CCSD(T)//ωB97X-D3(BJ) predicts that cleavage of the HfCl3–NCO bond in gas-phase HfCl3(NCO) (remark: not checked against measurements) has a bond dissociation energy at 0 K of 5.45 eV.
r²SCAN predicts that (111) cleavage of indium antimonide [No. 216] (interlayer spacing 2.84 Å at the cut, In termination on one face and Sb on the other) has a density of broken bonds of 5.4 per nm² and a longitudinal elastic stiffness along the plane's normal of 82 GPa.
PW6B95-D3(BJ)//ωB97X-D3(BJ) gives SiI(OCH3)3 + HI → SiI2(OCH3)2 + CH3OH (gas-phase protonolysis) a reaction enthalpy at 298 K of 37.7 kJ/mol.
HSE gives Al-site Os in wurtzite aluminum nitride [No. 186] (spin-polarized, total moment 1 μB at charge state +2 and 0 μB at charge state +1) (remark: such values missed their lab check) a relaxation energy (charge +2, from the geometry of charge +1) of 0.66 eV, a Huang Rhys factor (charge +2, from the geometry of charge +1) of 13, an effective phonon energy (charge +2, along the +2/+1 configuration coordinate) of 40 meV, a relaxation energy (charge +1, from the geometry of charge +2) of 0.68 eV, a Huang Rhys factor (charge +1, from the geometry of charge +2) of 14 and an effective phonon energy (charge +1, along the +2/+1 configuration coordinate) of 41 meV.